Simulation summary

Q: What does OFR2 give for HfZr2Ag (space group P4/mmm)?
A: The theoretical band-gap energy is 0.00 eV.